| Crystal | System | Functional | Remark | Result |
|---|---|---|---|---|
| hydroxylated α-cristobalite SiO2(101) with 4.9 single silanols per nm² | reaction O-TaCl4* + GeH4 → O-TaHCl3* + GeH3Cl (ligand swap with a co-reactant; following O-H* + TaCl5 → O-TaCl4* + HCl; the grafted Ta is bonded to one O and one OH of the surface), 1.63 nm² surface cell | r²SCAN+rVV10 | not checked against measurements | activation energy with respect to the adsorbed reactant 1.12 eV; saddle-point energy relative to the separated reactants 0.85 eV; reverse activation barrier measured from the adsorbed final state 0.35 eV; overall energy barrier including desorption (largest rise from any state to a later one) 1.24 eV |
| hydrogen-passivated silicon (110) surface outside the reaction site | reaction SiHCl3(g) → SiHCl2* + Cl* (dissociative adsorption) at two bonded surface atoms (bare Si and bare Si), 1.25 nm² surface cell | HSE06-D3(BJ)//r²SCAN+rVV10 | r2SCAN+rVV10 missed its lab check on barriers | activation energy with respect to the adsorbed reactant 0.18 eV; saddle-point energy relative to the separated reactants -0.37 eV; backward reaction barrier 2.22 eV; overall energy barrier (largest rise from any state to a later one) 0.18 eV |